## PdSe [P63mc]
SevenNet-l3i5 (machine-learned potential) results
remark: doubtful: it relaxed to a cell whose proportions differ from the given one's by over 8%
relative energy E_rel (reference: P42/m structure): 67.95 meV/atom